Computed values

With PET-OMAD-S (machine-learned potential), we obtain for W2MoSi5C8 [R3m, No. 160] a lowest optical phonon at the zone centre (negative if imaginary) of 36.48 cm⁻¹.
With GAM, we obtain for B6PBi3Sb2 [P3m1, No. 156] a lowest optical phonon at the zone centre (negative if imaginary) of 47.50 cm⁻¹.
With PBEsol, we obtain for Ir7Ag [Fm-3m, No. 225] a lowest optical phonon at the zone centre (negative if imaginary) of 65.05 cm⁻¹.
With PET-OMat-S (machine-learned potential), we obtain for CdMg4S2Se3 [I-4m2, No. 119] a lowest optical phonon at the zone centre (negative if imaginary) of 43.30 cm⁻¹.
With PET-OMAD-S (machine-learned potential), we obtain for In3Ga2SbAs4 [Cm] a lowest optical phonon at the zone centre (negative if imaginary) of 39.05 cm⁻¹.
Calculations on GeC (germanium carbide) [P63/mmc, No. 194] (uniaxial [0001] strain of -1.2%) with GFN1-xTB (tight binding) (remark: doubtful: it relaxed to a cell whose proportions differ from the given one's by over 8%) yield a lowest optical phonon at the zone centre (negative if imaginary) of 20.32 cm⁻¹.
With PBEsol, we obtain for Sc2Ag2Cu2CdIn [P-4m2, No. 115] a lowest optical phonon at the zone centre (negative if imaginary) of 28.13 cm⁻¹.
Calculations on Mg6Pt2Ag [P-3m1, No. 164] with MACE-MPA-0 (machine-learned potential) yield a lowest optical phonon at the zone centre (negative if imaginary) of 36.84 cm⁻¹.
With PET-OMat-S (machine-learned potential), we obtain for Cs2InBr5 [P4/mmm, No. 123] a lowest optical phonon at the zone centre (negative if imaginary) of 24.49 cm⁻¹.
Calculations on V3Ag [Pm-3m] with LDA yield a lowest optical phonon at the zone centre (negative if imaginary) of 117.4 cm⁻¹.
Calculations on W2CrMn [Fm-3m, No. 225] with MACE-MPA-0 (machine-learned potential) yield a lowest optical phonon at the zone centre (negative if imaginary) of 155.2 cm⁻¹.
With HSE06+D3(BJ), we obtain for C30H10F6N2O4S2 [P21/c, No. 14] (2 GPa) a lowest optical phonon at the zone centre (negative if imaginary) of 41.03 cm⁻¹.
Calculations on Zr2N2BrI [Pmm2, No. 25] with r2SCAN+D3(BJ) yield a lowest optical phonon at the zone centre (negative if imaginary) of 43.65 cm⁻¹.
Calculations on AuIn2AsS2 [I-4m2, No. 119] with PBEsol yield a lowest optical phonon at the zone centre (negative if imaginary) of -30.04 cm⁻¹.
With PET-OMat-S (machine-learned potential), we obtain for Ba2AgMg4Al3 [P-4m2, No. 115] a lowest optical phonon at the zone centre (negative if imaginary) of -50.15 cm⁻¹.
Calculations on UV2O6 [C2/m, No. 12] with MACE-MPA-0 (machine-learned potential) yield a lowest optical phonon at the zone centre (negative if imaginary) of 92.97 cm⁻¹.